Computed values

[WC] NbVC2 (R-3m): density of states within about 0.2 eV of the Fermi energy = 0.435 states/eV per atom, average electron speed at the Fermi level = 4.854 10⁵ m/s
[PBEsol] Ta₆NbC₇ (Immm, orthorhombic), ε_biax = +1% in the (010) plane: density of states within about 0.4 eV of the Fermi energy = 0.325 states/eV per atom, E_strain = 5.905 meV/atom, half-trace of the in-plane stress tensor (compression negative) = 8.328 GPa